Simulation summary

- non-polar orthorhombic (Pbcn) HfO2 with Gd on 6.25% of the cation sites and compensating vacancies on 1.56% of the O sites, stress-free, one quasi-random Hf30Gd2O63 cell: r²SCAN+rVV10 (remark: not checked against measurements) relative energy with respect to the ferroelectric Pca2_1 phase 87.2 meV per formula unit
- amorphous InSnO_x with In/Sn = 1/1 (atomic ratio): r2SCAN (remark: a learned potential made the glass; not checked against measurements) mean bond length between In and O 2.194 angstrom, mean bond length between Sn and O 2.082 angstrom, average number of nearest neighbors per In atom 5.65, average number of nearest neighbors per Sn atom 5.80, average number of nearest neighbors per O atom 3.27
- single gas-phase pair of neutral Al and Ta atoms, lowest electronic state found, relative to the separated-atom limit: scalar-relativistic CCSD(T) (remark: not checked against measurements; lacks spin-orbit coupling, which matters here) E$_{int}$ at R = 0.9 Å 176.2 eV, E$_{int}$ at R = 1 Å 115.0 eV, E$_{int}$ at R = 1.1 Å 74.32 eV, E$_{int}$ at R = 1.2 Å 48.33 eV, E$_{int}$ at R = 1.3 Å 31.66 eV, E$_{int}$ at R = 1.4 Å 20.88 eV
- bixbyite diindium trioxide (Ia-3, cubic), Zn$_\text{In}$ center, charge 0, spin 1/2, on the In site with 6 O at a mean 2.19 Å, about C2 symmetry, nucleus: In with 6 O at 2.12 to 2.24 Å, 4.93 Å from the atom with the most spin, mean of 2 alike: PBEsol on HSE06 geometries (remark: a lower, rearranged state exists) NQCC of ¹¹⁵In -116 MHz, atomic spin population (Voronoi partitioning) 0.000 electrons
- metathesis reaction TiF$_{4}$(g) + SiH$_{3}$N(CH$_{3}$)$_{2}$(g) → Ti(N(CH$_{3}$)$_{2}$)F$_{3}$(g) + SiH$_{3}$F(g): ωB97M-V//ωB97X-D3(BJ) ratio of the Eckart tunneling-corrected to the uncorrected rate constant for the highest TS at 100 °C 1, ratio of the Eckart tunneling-corrected to the uncorrected rate constant for the highest TS at 200 °C 1, ratio of the Eckart tunneling-corrected to the uncorrected rate constant for the highest TS at 300 °C 1, ratio of the Eckart tunneling-corrected to the uncorrected rate constant for the highest TS at 400 °C 1
- elemental silicon (Si) (Fd-3m, cubic), strained along the (111) plane normal, no lateral cell relaxation: r2SCAN energy relative to the unstrained structure at 18% tensile strain 306.1 meV per atom, energy relative to the unstrained structure at 21% tensile strain 384.5 meV per atom
- bare NiAl(110), O atom (bonded to C, and to Al of the surface) of intact adsorbed HCOOH, coverage 1.08 per nm²: RPBE ΔSCF on r²SCAN+rVV10 geometries (remark: not checked against measurements) O 1s XPS chemical shift referenced to O bonded to C in the free HCOOH molecule after addition of the adsorbate-free surface's work function -3.54 eV
- O_i in the Ru(0001)-electrode/amorphous SiO$_{2}$/Ru(0001)-electrode stack with 1.1 nm⁻² of excess O, electrode side of interface 1, 3.5 Å from the interface, 10.5×10¹³ /cm²: PBEsol (remark: one site in one model) charge state of the O atom by Bader charge partitioning -0.94 e